{"formula": "OH-terminated amorphous SiO2 (4.1 OH nm⁻²)", "case": "reaction [C4H11O2Si]* + Ru(tmm)(CO)3 → [C4H11O2Si]Ru(tmm)(CO)2* + CO (Ru(tmm)(CO)3 = tricarbonyl(trimethylenemethane)ruthenium) at a full inhibitor layer of butyltrihydroxysilane (bound by Si(nBu)(OH)3 + H* → SiC4H11O2* + H2O; 2.8 per nm²), 1.45 nm² cell, gas at 10 Pa", "xc": "transition-state theory on rev-vdW-DF2//r²SCAN+rVV10", "remark": "not checked against measurements; an unconfirmed saddle; one patch of a glass that a learned potential made; the separated products may be too high; the slab has a lower form; with estimated vibrations", "log10 of the net rate per site in s⁻¹ at 150 °C, ignoring competing reactions": -14.9, "log10 of the net rate per site in s⁻¹ at 250 °C, ignoring competing reactions": -12.4, "log10 of the net rate per site in s⁻¹ at 350 °C, ignoring competing reactions": -10.7}